We ran HSE06 on PtPd6Au (P4/mmm) and found that its density of states within about 0.4 eV of the Fermi level is 1.105 states/eV per atom. We ran HSE06 on tellurium at the arsenic position in ordered In0.6Ga0.4P0.8As0.2 (I-4m2, No. 119) (1 in every 5 substituted) and found that its computed widest gap near the Fermi level is 1.309 eV and its computed gap between filled and empty levels is 0.000 eV. We ran PBEsol on Zr substituting for Cu in La2Cu2O5 (Pbam) (1 in 8) and found that its density of states within about 0.4 eV of the Fermi level is 0.207 states/eV per atom. When ordered W0.8Mo0.2C (P-6m2, No. 187) is calculated with PBEsol, the formation energy is -0.24 eV per atom. When the (11-20) surface of ScPo (P63/mmc) (8.0 Å film) is calculated with sX-LDA (remark: doubtful: this k-mesh is coarse for a metal), the electron affinity is 3.69 eV. When sulfur at the oxygen position in ilmenite LiNbO3 (1 in every 24 substituted) is calculated with vdW-DF-cx (remark: doubtful: it includes the strain energy of another functional's geometry), the substitution energy is 3.50 eV. We ran r²SCAN+D3(BJ) on ordered Hf0.5Zr0.5Se2I2 (P1, No. 1) and found that its volume is 32.2 Å³ per atom. We ran r2SCAN on the Cu2HgGeSSe3(010) surface (Cm, No. 8) (8.0-Å-thick slab) and found that its electron affinity is 4.47 eV. When the Heusler UNi2In(110) surface (4.5-Å-thick slab) is calculated with PBEsol, the mean distance to the nearest neighbour is 2.547 Å, the distance between the film's outermost nuclei is 2.397 Å and the shortest distance between two atoms is 2.499 Å. We ran BLYP on La3RhO7 (Cmcm, No. 63) (remark: doubtful: it includes the strain energy of another functional's geometry) and found that its formation energy is -2.81 eV per atom. When yttrium at the ruthenium position in RuSn2 (I4/mcm, No. 140) (1 in every 8 substituted) is calculated with r²SCAN+SOC (remark: doubtful: it includes the strain energy of another functional's geometry), the substitution energy is -0.42 eV. We ran HISS on copper at the palladium position in Ir2PdZn4 (I4/mmm, No. 139) (1 in every 4 substituted) and found that its density of states within about 0.4 eV of the Fermi level is 0.175 states/eV per atom. We ran PET-MAD-S 1.6 (machine-learned potential) on NbMo5CN5 (Pm, No. 6) and found that its volume is 10.3 Å³ per atom. We ran r²SCAN+SOC on titanium at the hafnium position in HfNi2ZnAl4 (I4/mmm, No. 139) (1 in every 4 substituted) and found that its density of states within about 0.4 eV of the Fermi level is 0.377 states/eV per atom. We ran PBEsol+SOC on MnSe (P6_3/mmc, No. 194) (remark: not the ground state) and found that its density of states within about 0.4 eV of the Fermi level is 0.804 states/eV per atom, its largest spin moment on one atom is 3.586 μB and its largest orbital moment on one atom, in size is 0.032 μB. We ran r2SCAN on Hf2Nb2CN2 (Imm2, No. 44) and found that its density of states within about 0.4 eV of the Fermi level is 0.391 states/eV per atom. When the La3RhAg2In3(10-10) surface (P-62m, No. 189) (19.5-Å-thick slab) is calculated with r2SCAN, the density of states within about 0.2 eV of the Fermi level is 0.822 states/eV per atom. We ran optB88-vdW on Mg5Ta4 (I4/mmm) (remark: doubtful: it includes the strain energy of another functional's geometry) and found that its formation energy is 0.16 eV per atom. When the BaRh2Zn2(100) surface (I4/mmm, No. 139) (9.0-Å-thick slab) is calculated with r²SCAN+SOC, the density of states within about 0.2 eV of the Fermi level is 0.577 states/eV per atom. When K3Na2I5 (Immm) is calculated with r²SCAN+D3(BJ)-ATM, the formation energy is -1.79 eV per atom. When Cs2SiH6 (P-3m1, No. 164) is calculated with HSE06, the formation energy is -0.20 eV per atom. When zirconium at the yttrium position in YScCS (R3m, No. 160) (1 in every 13 substituted) is calculated with r2SCAN, the computed gap between filled and empty levels is 0.000 eV. When Cd4Hf3SnO12 (P-1) is calculated with HSE06 (remark: doubtful: it includes the strain energy of another functional's geometry), the energy of mixing from CdSnO3 and CdHfO3 in the Pnma structure is -2.737 meV/atom. We ran r2SCAN on a neutral calcium antisite on the strontium site in Sr2CaGa2Ge2 (Immm, No. 71) (35-site supercell) and found that its density of states within about 0.4 eV of the Fermi level is 0.272 states/eV per atom. We ran r2SCAN on a (110) film of Y2CuGa (about 7 Å thick, with Al for the outermost Ga) and found that its density of states within about 0.2 eV of the Fermi level is 0.603 states/eV per atom. We ran OFR2 on a neutral Ir vacancy in RuIrO4 (Cmmm) (24-atom cell) and found that its density of states within about 0.4 eV of the Fermi level is 0.538 states/eV per atom. When the ordered CdSn0.5Si0.5As2(100) surface (I-4, No. 82) (12.0-Å-thick slab) is calculated with HSE06, the ionization potential is 5.05 eV. When BaOsFeO6 (P312, No. 149) is calculated with PBEsol (remark: doubtful: the run may have ended in a false, metastable or unconverged electronic or spin state), the largest spin moment on one atom is 1.262 μB. We ran HSE06 on SrIr2In2 (P4/nmm, No. 129) (remark: doubtful: it includes the strain energy of another functional's geometry) and found that its formation energy is -0.31 eV per atom. When lutetium at the scandium position in ScRh4 (C2/m, No. 12) (1 in every 6 substituted) is calculated with SevenNet-0 (machine-learned potential), the substitution energy is 0.12 eV. We ran HSE06 on a neutral oxygen vacancy defect in TlSbTeO6 (P312, No. 149) (27 atoms per supercell, pure elements as reference) (remark: doubtful: it includes the strain energy of another functional's geometry) and found that its formation energy is 2.63 eV. We ran SOGGA11 on manganese at the vanadium position in CaV2O5 (Pmmn, No. 59) (1 in every 8 substituted) and found that its computed gap between filled and empty levels is 0.189 eV.